crystal  case  theory  remark  log₁₀(D / cm² s⁻¹) in charge state +1 at 100 °C  log₁₀(D / cm² s⁻¹) in charge state +1 at 200 °C  log₁₀(D / cm² s⁻¹) in charge state +1 at 300 °C  log₁₀(D / cm² s⁻¹) in charge state +1 at 400 °C
H interstitial in amorphous InGaZnO4 (cooling rate 270 K/ps)  simulation cell of 168 atoms, sample ID 1  HISS + transition-state theory with r2SCAN prefactors  a learned potential made the glass; the activation energy is too high, to judge by measurements  -20.7  -16.5  -13.8  -11.9